MACE-MPA-0+D3(BJ) (machine-learned potential) predicts that a 2D form of Bi$_{3}$SbSe$_{6}$ (uniaxial ΔL/L$_{0}$ = +1% along the in-plane direction orthogonal to a shortest lattice vector) has a strain-induced change in total energy of 0.414 meV per atom and a uniaxial stress (tension positive) of 0.453 N/m.
r2SCAN0 gives Al$_{3}$P$_{2}$Sb (space group Imm2) a calculated direct gap E$_{g}$,dir of 2.341 eV.
r2SCAN predicts that NiHgF$_{3}$ (space group Pm$\bar{3}$m) has a K$_{0}$ of 100 GPa.
PBEsol predicts that lithium selenoindate (LiInSe$_{2}$) (space group P$\bar{4}$m2) (remark: without LO-TO splitting) has a maximum zone-center phonon frequency (no LO-TO splitting) of 357 cm⁻¹.